Calculated properties

Within r2SCAN+D3(BJ), the (100) surface of Ga3AlBAs5 (Imm2) (3.8 Å film) is found to have an electron affinity (EA) of 3.8 eV.
The (010) surface of KHO (No. 14) (d_slab = 7.9 Å) was studied in r2SCAN+rVV10, where its electron affinity (EA) equals 0.7 eV.
Within PBEsol, the (100) surface of ordered CdS₀.₈Se₀.₂ (No. 82) (d_slab = 13.9 Å) is found to have an electron affinity (EA) of 5.0 eV.
The (110) surface of LiAlSe2 (I-42d) (8.3 Å film) was studied in r2SCAN, where its electron affinity (EA) equals 3.0 eV.
Within HISS, the (010) surface of CdZn₂Te₃ (No. 44) (d_slab = 19.7 Å) is found to have an electron affinity (EA) of 3.5 eV.
Within PBEsol, the (001) surface of B1 NaH (d_slab = 9.6 Å) is found to have an electron affinity (EA) of 1.0 eV.
Within HISS, the (100) surface of ordered Cd₀.₈Hg₀.₂S₀.₂Se₀.₈ (No. 44) (d_slab = 6.4 Å) is found to have an electron affinity (EA) of 4.0 eV.
A two-dimensional structure of Po₃Bi₂ (No. 166) (3-layer stack) was studied in TASK, where its electron affinity (EA) equals 4.1 eV.
Within HSE06, the (100) surface of ordered PbSe₀.₄Te₀.₆ (No. 71) (d_slab = 4.4 Å) (remark: doubtful: the cells may differ in a second way, such as a distortion that only some of them made, so their differences needn't come from the stated change) is found to have an electron affinity (EA) of 3.3 eV.
Sb_Pb in a sheet of CaPb₂O₂Cl₂ (1 of 10 replaced) was studied in HSE06 (remark: doubtful), where its electron affinity (EA) equals 3.0 eV.
The (112̄0) surface of InCdTiCl₆ (No. 149) (d_slab = 9.9 Å) was studied in HSE06, where its electron affinity (EA) equals 3.9 eV.
Within rev-vdW-DF2, a two-dimensional structure of BiSb₃S₂Te₄ (No. 6) (1 monolayer) (remark: doubtful) is found to have an electron affinity (EA) of 4.5 eV.
The (100) surface of FrLiHgSe₂ (No. 119) (d_slab = 4.4 Å) was studied in TASK, where its electron affinity (EA) equals 2.3 eV.
Within HSE06, the (010) surface of ordered Hg₀.₂₅Zn₀.₇₅Te (No. 8) (d_slab = 4.4 Å) is found to have an electron affinity (EA) of 3.0 eV.
The (010) surface of ordered Mg₀.₅Cd₀.₂₅Zn₀.₂₅O (No. 8) (d_slab = 5.0 Å) was studied in r2SCAN+rVV10, where its electron affinity (EA) equals 3.6 eV.
The (11-20) surface of SrUO4 (R-3m) (7.8 Å film) was studied in r2SCAN, where its electron affinity (EA) equals 2.8 eV.
The (100) surface of ordered Cs₀.₅Li₀.₅I (No. 71) (d_slab = 11.7 Å) was studied in MGGAC, where its electron affinity (EA) equals 0.8 eV.
The (100) surface of Sr₄Sb₂O (No. 107) (d_slab = 9.9 Å) was studied in r2SCAN, where its electron affinity (EA) equals 2.2 eV.
Within r2SCAN+rVV10, Se_S (site 2 of 3) in a sheet of ordered WS₁.₅Te₀.₅ (8.33% Se doping) (remark: doubtful) is found to have an electron affinity (EA) of 4.4 eV.
Within AM05, the (001) surface of TiGeO₄ (No. 14) (d_slab = 9.8 Å) is found to have an electron affinity (EA) of 4.6 eV.
A two-dimensional structure of MgSnSi₂O₆ (No. 146) (2-layer stack) was studied in LDA (remark: doubtful), where its electron affinity (EA) equals 1.1 eV.
Experiment gives SrTiO3 (Pm-3m) an electron affinity of 3.9 eV. The (10-11) surface of SrTiO3 (R-3) (17.8 Å film) was studied in r2SCAN+D3(BJ), where its electron affinity (EA) equals 0.7 eV.
The (010) surface of Ba₂HgAsSb (No. 11) (d_slab = 4.7 Å) was studied in HSE06, where its electron affinity (EA) equals 2.3 eV.
The (100) surface of Cs₂PtF₄Cl₂ (No. 139) (d_slab = 10.4 Å) was studied in PBEsol, where its electron affinity (EA) equals 4.7 eV.
The (112̄0) surface of ordered Cs₀.₅Na₀.₅CdSb (No. 164) (d_slab = 9.7 Å) was studied in r2SCAN-L, where its electron affinity (EA) equals 2.7 eV.
Within PBEsol, the (100) surface of BaSrCa₂Sb₂O (No. 107) (d_slab = 9.6 Å) is found to have an electron affinity (EA) of 2.2 eV.
Within r2SCAN, the (100) surface of Cs₃TaO₄ (No. 121) (d_slab = 6.1 Å) is found to have an electron affinity (EA) of 0.5 eV.
Within HSE06, a thin (111)-oriented layer of CeO₂ (ca. 9 Å thick, outermost oxygen exchanged for sulfur) is found to have an electron affinity (EA) of 6.1 eV.
The (101̄0) surface of Pb₂CdSe₃ (No. 164) (d_slab = 10.9 Å) was studied in r2SCAN, where its electron affinity (EA) equals 4.0 eV.
The (010) surface of V3S4 (C2/m) (6.4 Å film) was studied in HSE06 (remark: not the ground state), where its electron affinity (EA) equals 4.6 eV.
Within r2SCAN, the (111) surface of Rb₂ReI₆ (No. 225) (d_slab = 6.5 Å) (remark: not the ground state) is found to have an electron affinity (EA) of 4.2 eV.
Within LDA, the (001) surface of NaScGe2O6 (C2/c) (10.7 Å film) is found to have an electron affinity (EA) of 4.3 eV.